First-principles data

[r²SCAN+rVV10] bond-switch-generated a-SiO2 of normal density, reaction Si-O + NH3 → Si-NH2 + H-O of one molecule with one Si-O bond, at one 1.61 Å bond picked as typical, with the attacked Si bonded to 4 O, and the leaving O to 2 Si at an angle of 146° to the bond, with the molecule beside it, before it reacts (remark: the glass is a bond-switching model; other bonds change too): Bader charge of the attacked Si = 3.27 e, Bader charge of the leaving O = -1.64 e, Bader charge of the molecule's N = -1.35 e, Bader charge of the transferred H = 0.45 e
[r²SCAN+rVV10] hydrogenated amorphous silicon carbonitride (SiCN:H) with 39% H (modelled as Si36N22C28H54), reaction Si-H + NH3 → Si-NH2 + H2 of one molecule with one Si-H bond, at one 1.49 Å bond picked for a low transition state, with the attacked Si bonded to 1 H, 1 N and 2 C, and the leaving H to 1 Si, with the molecule beside it, before it reacts (remark: the glass is a bond-switching model): Bader charge of the attacked Si = 2.83 e, Bader charge of the leaving H = -0.68 e, Bader charge of the molecule's N = -1.22 e, Bader charge of the transferred H = 0.42 e
[r²SCAN+rVV10] Si27C18O45H54 model of porous organosilicate glass (SiCOH) with two methyls for every three silicon atoms, reaction Si-CH3 + H2O → Si-OH + CH4 of one molecule with one Si-CH3 bond, at one 1.84 Å bond picked as typical, with the attacked Si bonded to 3 O and 1 C, and the leaving C to 3 H and 1 Si at angles of 110°, 111° and 111° to the bond, before the molecule comes (remark: the glass is a bond-switching model): Bader charge of the attacked Si = 3.16 e, Bader charge of the leaving C = -0.74 e
[r²SCAN+rVV10] OSG network (SiCOH) of composition Si22C22O33H66 with as many CH3 groups as silicon atoms, reaction Si-O + NH3 → Si-NH2 + H-O of one molecule with one Si-O bond, at one 1.62 Å bond picked as typical, with the attacked Si bonded to 3 O and 1 C, and the leaving O to 2 Si at an angle of 150° to the bond, with the molecule beside it, before it reacts (remark: the glass is a bond-switching model): Bader charge of the attacked Si = 3.16 e, Bader charge of the leaving O = -1.65 e, Bader charge of the molecule's N = -1.17 e, Bader charge of the transferred H = 0.39 e
[r²SCAN+rVV10] amorphous SiOCN with 11% H (modelled as Si40O40N18C10H14), reaction Si-O + H2 → Si-H + H-O of one molecule with one Si-O bond, at one 1.67 Å bond picked for a low transition state, with the attacked Si bonded to 3 O and 1 C, and the leaving O to 2 Si at an angle of 158° to the bond, with the molecule beside it, before it reacts (remark: the glass is a bond-switching model): Bader charge of the attacked Si = 3.13 e, Bader charge of the leaving O = -1.64 e, Bader charge of the molecule's attacking H = -0.03 e, Bader charge of the transferred H = 0.03 e
[r²SCAN+rVV10] amorphous Si40C44H60 (SiC:H, [H] = 42 at.%), reaction Si-H + H2O → Si-OH + H2 of one molecule with one Si-H bond, at one 1.49 Å bond picked for a low transition state, with the attacked Si bonded to H at 1.49, C at 1.86, C at 1.90 and C at 1.92 Å, and the leaving H to 1 Si, in the product (remark: the glass is a bond-switching model): Bader charge of the attacked Si = 2.90 e, Bader charge of the molecule's O = -1.47 e